Relaxed structures from a DFT study of the step AsH3(g) → AsH2* + H* (at the two atoms of one dimer (bare Ge and bare Ge)) on clean Si(001)-2×1, with its top two layers of Ge

They can include metastable forms, forms that only their symmetry keeps from distorting, and reference structures, such as a clean host or a free molecule. Many lattices were held, and may come from another functional. Learned potentials proposed many of the starting structures, and made any amorphous part.

A slab (1 As, 32 Ge, 35 H and 80 Si atoms), relaxed in r2SCAN+rVV10 with the first 64 atoms held:
148
Lattice="15.3748 0 0 0 15.3748 0 0 0 22" pbc="T T F"
H 1.922 0.789 4.75
H 5.766 0.789 4.75
H 9.609 0.789 4.75
H 13.453 0.789 4.75
H 1.922 3.055 4.75
H 5.766 3.055 4.75
H 9.609 3.055 4.75
H 13.453 3.055 4.75
H 1.922 4.633 4.75
H 5.766 4.633 4.75
H 9.609 4.633 4.75
H 13.453 4.633 4.75
H 1.922 6.899 4.75
H 5.766 6.899 4.75
H 9.609 6.899 4.75
H 13.453 6.899 4.75
H 1.922 8.476 4.75
H 5.766 8.476 4.75
H 9.609 8.476 4.75
H 13.453 8.476 4.75
H 1.922 10.742 4.75
H 5.766 10.742 4.75
H 9.609 10.742 4.75
H 13.453 10.742 4.75
H 1.922 12.32 4.75
H 5.766 12.32 4.75
H 9.609 12.32 4.75
H 13.453 12.32 4.75
H 1.922 14.586 4.75
H 5.766 14.586 4.75
H 9.609 14.586 4.75
H 13.453 14.586 4.75
Si 1.922 1.922 5.718
Si 5.766 1.922 5.718
Si 9.609 1.922 5.718
Si 13.453 1.922 5.718
Si 1.922 5.766 5.718
Si 5.766 5.766 5.718
Si 9.609 5.766 5.718
Si 13.453 5.766 5.718
Si 1.922 9.609 5.718
Si 5.766 9.609 5.718
Si 9.609 9.609 5.718
Si 13.453 9.609 5.718
Si 1.922 13.453 5.718
Si 5.766 13.453 5.718
Si 9.609 13.453 5.718
Si 13.453 13.453 5.718
Si 0 1.922 7.077
Si 3.844 1.922 7.077
Si 7.687 1.922 7.077
Si 11.531 1.922 7.077
Si 0 5.766 7.077
Si 3.844 5.766 7.077
Si 7.687 5.766 7.077
Si 11.531 5.766 7.077
Si 0 9.609 7.077
Si 3.844 9.609 7.077
Si 7.687 9.609 7.077
Si 11.531 9.609 7.077
Si 0 13.453 7.077
Si 3.844 13.453 7.077
Si 7.687 13.453 7.077
Si 11.531 13.453 7.077
Si 3.881 0 8.436
Si 7.676 0 8.433
Si 11.568 0 8.439
Si 15.359 0 8.433
Si 3.86 3.844 8.431
Si 7.649 3.842 8.435
Si 11.546 3.841 8.425
Si 15.34 3.843 8.435
Si 3.884 7.687 8.439
Si 7.667 7.687 8.428
Si 11.564 7.688 8.433
Si 15.362 7.687 8.433
Si 3.859 11.531 8.431
Si 7.649 11.533 8.436
Si 11.545 11.533 8.425
Si 15.339 11.532 8.435
Si 1.932 0 9.726
Si 9.622 0 9.734
Si 1.913 3.844 9.727
Si 9.602 3.841 9.718
Si 1.935 7.688 9.729
Si 9.615 7.688 9.717
Si 1.912 11.53 9.727
Si 9.601 11.532 9.719
Si 13.433 3.839 9.848
Si 13.432 11.536 9.849
Si 5.785 0 9.855
Si 13.47 0 9.862
Si 5.746 3.848 9.858
Si 5.785 7.688 9.864
Si 13.466 7.688 9.852
Si 5.745 11.527 9.858
Si 9.58 5.761 11.028
Si 9.575 9.612 11.033
Si 1.92 1.922 11.054
Si 9.604 1.926 11.06
Si 1.925 5.765 11.058
Si 1.923 9.61 11.059
Si 9.604 13.447 11.058
Si 1.92 13.452 11.054
Si 5.761 1.922 11.234
Si 13.449 1.925 11.242
Si 5.781 5.763 11.249
Si 13.463 5.761 11.227
Si 5.779 9.613 11.248
Si 13.461 9.613 11.227
Si 13.449 13.449 11.243
Si 5.761 13.452 11.235
Ge 11.463 5.794 12.533
Ge 11.462 9.581 12.535
Ge 3.79 1.788 12.589
Ge 11.475 1.78 12.598
Ge 0.051 2.058 12.59
Ge 7.73 2.055 12.592
Ge 0.052 5.623 12.591
Ge 7.773 5.668 12.577
Ge 3.8 5.905 12.591
Ge 3.799 9.474 12.59
Ge 0.051 9.747 12.591
Ge 7.766 9.706 12.583
Ge 0.051 13.312 12.591
Ge 7.731 13.315 12.59
Ge 3.789 13.591 12.59
Ge 11.474 13.595 12.597
Ge 2.876 3.849 13.429
Ge 0.965 7.685 13.426
Ge 2.875 11.53 13.43
Ge 0.97 15.373 13.428
Ge 8.652 15.373 13.429
Ge 10.492 3.797 13.461
Ge 10.491 11.578 13.46
Ge 8.277 7.684 13.831
Ge 10.759 7.687 13.869
Ge 3.339 0.002 14.283
Ge 11.023 0 14.285
Ge 0.505 3.841 14.286
Ge 8.122 3.86 14.276
Ge 3.333 7.689 14.28
Ge 0.504 11.531 14.286
Ge 8.123 11.516 14.279
H 11.404 7.686 15.265
H 6.018 7.496 15.645
As 7.465 7.535 16.13
H 7.419 9.053 16.258

A slab (1 As, 32 Ge, 35 H and 80 Si atoms), relaxed in rev-vdW-DF2 with the first 64 atoms held:
148
Lattice="15.3748 0 0 0 15.3748 0 0 0 22" pbc="T T F"
H 1.922 0.789 4.75
H 5.766 0.789 4.75
H 9.609 0.789 4.75
H 13.453 0.789 4.75
H 1.922 3.055 4.75
H 5.766 3.055 4.75
H 9.609 3.055 4.75
H 13.453 3.055 4.75
H 1.922 4.633 4.75
H 5.766 4.633 4.75
H 9.609 4.633 4.75
H 13.453 4.633 4.75
H 1.922 6.899 4.75
H 5.766 6.899 4.75
H 9.609 6.899 4.75
H 13.453 6.899 4.75
H 1.922 8.476 4.75
H 5.766 8.476 4.75
H 9.609 8.476 4.75
H 13.453 8.476 4.75
H 1.922 10.742 4.75
H 5.766 10.742 4.75
H 9.609 10.742 4.75
H 13.453 10.742 4.75
H 1.922 12.32 4.75
H 5.766 12.32 4.75
H 9.609 12.32 4.75
H 13.453 12.32 4.75
H 1.922 14.586 4.75
H 5.766 14.586 4.75
H 9.609 14.586 4.75
H 13.453 14.586 4.75
Si 1.922 1.922 5.718
Si 5.766 1.922 5.718
Si 9.609 1.922 5.718
Si 13.453 1.922 5.718
Si 1.922 5.766 5.718
Si 5.766 5.766 5.718
Si 9.609 5.766 5.718
Si 13.453 5.766 5.718
Si 1.922 9.609 5.718
Si 5.766 9.609 5.718
Si 9.609 9.609 5.718
Si 13.453 9.609 5.718
Si 1.922 13.453 5.718
Si 5.766 13.453 5.718
Si 9.609 13.453 5.718
Si 13.453 13.453 5.718
Si 0 1.922 7.077
Si 3.844 1.922 7.077
Si 7.687 1.922 7.077
Si 11.531 1.922 7.077
Si 0 5.766 7.077
Si 3.844 5.766 7.077
Si 7.687 5.766 7.077
Si 11.531 5.766 7.077
Si 0 9.609 7.077
Si 3.844 9.609 7.077
Si 7.687 9.609 7.077
Si 11.531 9.609 7.077
Si 0 13.453 7.077
Si 3.844 13.453 7.077
Si 7.687 13.453 7.077
Si 11.531 13.453 7.077
Si 3.877 0 8.449
Si 7.678 0 8.443
Si 15.36 0 8.443
Si 3.858 3.844 8.441
Si 7.653 3.842 8.449
Si 11.545 3.84 8.435
Si 15.345 3.843 8.449
Si 7.668 7.688 8.439
Si 11.56 7.687 8.446
Si 15.364 7.687 8.444
Si 3.857 11.531 8.441
Si 7.652 11.533 8.448
Si 11.544 11.534 8.435
Si 15.344 11.532 8.449
Si 11.564 0 8.453
Si 3.88 7.687 8.452
Si 9.606 3.839 9.747
Si 9.613 7.688 9.748
Si 9.605 11.533 9.748
Si 1.928 0 9.757
Si 9.618 0 9.766
Si 1.917 3.845 9.758
Si 1.93 7.688 9.76
Si 1.916 11.53 9.758
Si 5.787 0 9.87
Si 13.47 0 9.877
Si 5.745 3.849 9.873
Si 13.433 3.838 9.863
Si 5.785 7.688 9.88
Si 13.466 7.688 9.867
Si 5.744 11.527 9.872
Si 13.432 11.536 9.864
Si 1.92 1.922 11.099
Si 9.604 1.927 11.106
Si 1.924 5.765 11.104
Si 9.583 5.759 11.071
Si 1.922 9.61 11.104
Si 9.578 9.616 11.076
Si 9.604 13.446 11.102
Si 1.92 13.452 11.098
Si 13.466 5.761 11.248
Si 13.464 9.613 11.249
Si 5.762 1.923 11.256
Si 13.449 1.925 11.265
Si 5.78 5.762 11.273
Si 5.779 9.614 11.271
Si 13.449 13.449 11.266
Si 5.761 13.452 11.256
Ge 3.801 1.777 12.643
Ge 0.041 2.068 12.644
Ge 7.72 2.066 12.649
Ge 0.042 5.61 12.646
Ge 7.765 5.652 12.626
Ge 11.475 5.79 12.586
Ge 3.808 5.918 12.646
Ge 3.808 9.463 12.644
Ge 11.474 9.585 12.589
Ge 7.758 9.721 12.633
Ge 0.04 9.758 12.646
Ge 0.042 13.3 12.644
Ge 7.721 13.301 12.646
Ge 3.8 13.603 12.643
Ge 11.484 1.768 12.653
Ge 11.483 13.607 12.651
Ge 2.87 3.849 13.496
Ge 10.485 3.792 13.538
Ge 0.968 7.685 13.493
Ge 2.869 11.531 13.496
Ge 10.483 11.583 13.537
Ge 0.978 15.372 13.494
Ge 8.66 15.371 13.494
Ge 8.259 7.683 13.893
Ge 10.763 7.686 13.939
Ge 3.368 0.002 14.387
Ge 11.051 -0.001 14.391
Ge 0.477 3.838 14.391
Ge 8.091 3.865 14.383
Ge 3.357 7.691 14.386
Ge 0.476 11.531 14.391
Ge 8.09 11.51 14.387
H 11.426 7.686 15.346
H 5.973 7.551 15.717
As 7.432 7.54 16.218
H 7.428 9.076 16.343

A slab (1 As, 32 Ge, 35 H and 80 Si atoms), relaxed in PBEsol with the first 64 atoms held:
148
Lattice="15.3748 0 0 0 15.3748 0 0 0 22" pbc="T T F"
H 1.922 0.789 4.75
H 5.766 0.789 4.75
H 9.609 0.789 4.75
H 13.453 0.789 4.75
H 1.922 3.055 4.75
H 5.766 3.055 4.75
H 9.609 3.055 4.75
H 13.453 3.055 4.75
H 1.922 4.633 4.75
H 5.766 4.633 4.75
H 9.609 4.633 4.75
H 13.453 4.633 4.75
H 1.922 6.899 4.75
H 5.766 6.899 4.75
H 9.609 6.899 4.75
H 13.453 6.899 4.75
H 1.922 8.476 4.75
H 5.766 8.476 4.75
H 9.609 8.476 4.75
H 13.453 8.476 4.75
H 1.922 10.742 4.75
H 5.766 10.742 4.75
H 9.609 10.742 4.75
H 13.453 10.742 4.75
H 1.922 12.32 4.75
H 5.766 12.32 4.75
H 9.609 12.32 4.75
H 13.453 12.32 4.75
H 1.922 14.586 4.75
H 5.766 14.586 4.75
H 9.609 14.586 4.75
H 13.453 14.586 4.75
Si 1.922 1.922 5.718
Si 5.766 1.922 5.718
Si 9.609 1.922 5.718
Si 13.453 1.922 5.718
Si 1.922 5.766 5.718
Si 5.766 5.766 5.718
Si 9.609 5.766 5.718
Si 13.453 5.766 5.718
Si 1.922 9.609 5.718
Si 5.766 9.609 5.718
Si 9.609 9.609 5.718
Si 13.453 9.609 5.718
Si 1.922 13.453 5.718
Si 5.766 13.453 5.718
Si 9.609 13.453 5.718
Si 13.453 13.453 5.718
Si 0 1.922 7.077
Si 3.844 1.922 7.077
Si 7.687 1.922 7.077
Si 11.531 1.922 7.077
Si 0 5.766 7.077
Si 3.844 5.766 7.077
Si 7.687 5.766 7.077
Si 11.531 5.766 7.077
Si 0 9.609 7.077
Si 3.844 9.609 7.077
Si 7.687 9.609 7.077
Si 11.531 9.609 7.077
Si 0 13.453 7.077
Si 3.844 13.453 7.077
Si 7.687 13.453 7.077
Si 11.531 13.453 7.077
Si 3.883 0 8.438
Si 7.678 0 8.432
Si 11.568 -0.001 8.441
Si 15.359 0 8.431
Si 3.859 3.844 8.429
Si 7.649 3.842 8.436
Si 11.546 3.841 8.424
Si 15.339 3.843 8.437
Si 3.885 7.687 8.439
Si 7.666 7.687 8.425
Si 11.566 7.687 8.434
Si 15.361 7.687 8.431
Si 3.858 11.531 8.428
Si 7.649 11.533 8.436
Si 11.546 11.533 8.424
Si 15.339 11.532 8.437
Si 1.931 0 9.728
Si 9.621 0 9.74
Si 1.914 3.844 9.729
Si 9.604 3.84 9.721
Si 1.932 7.688 9.729
Si 9.613 7.688 9.717
Si 1.914 11.529 9.728
Si 9.604 11.533 9.72
Si 13.431 3.84 9.849
Si 13.43 11.534 9.849
Si 5.79 -0.001 9.854
Si 13.473 -0.001 9.861
Si 5.744 3.847 9.854
Si 5.787 7.687 9.862
Si 13.469 7.687 9.852
Si 5.743 11.528 9.853
Si 9.582 5.761 11.032
Si 9.581 9.614 11.035
Si 1.92 1.922 11.06
Si 9.603 1.928 11.07
Si 1.923 5.766 11.063
Si 1.923 9.609 11.064
Si 9.601 13.445 11.068
Si 1.92 13.452 11.059
Si 5.762 1.922 11.231
Si 13.449 1.925 11.239
Si 5.783 5.76 11.243
Si 13.468 5.762 11.227
Si 5.781 9.615 11.24
Si 13.466 9.611 11.227
Si 13.449 13.449 11.241
Si 5.762 13.451 11.232
Ge 11.468 5.796 12.536
Ge 11.468 9.578 12.54
Ge 3.795 1.773 12.592
Ge 11.48 1.762 12.604
Ge 0.046 2.071 12.594
Ge 7.725 2.069 12.602
Ge 0.053 5.609 12.6
Ge 7.77 5.651 12.577
Ge 3.805 5.92 12.589
Ge 3.805 9.461 12.587
Ge 7.766 9.719 12.576
Ge 0.051 9.757 12.599
Ge 0.047 13.295 12.594
Ge 7.724 13.293 12.603
Ge 3.794 13.608 12.592
Ge 11.477 13.611 12.602
Ge 2.861 3.85 13.395
Ge 10.473 3.789 13.433
Ge 0.994 7.684 13.403
Ge 2.861 11.53 13.394
Ge 10.469 11.584 13.434
Ge 0.985 15.371 13.394
Ge 8.667 15.369 13.398
Ge 8.257 7.685 13.819
Ge 10.739 7.685 13.87
Ge 3.332 0.002 14.302
Ge 0.514 3.837 14.306
Ge 8.127 3.867 14.301
Ge 3.35 7.691 14.299
Ge 0.514 11.53 14.306
Ge 8.123 11.498 14.305
Ge 11.015 15.373 14.307
H 11.387 7.686 15.275
H 5.965 7.662 15.594
As 7.415 7.592 16.116
H 7.478 9.127 16.207
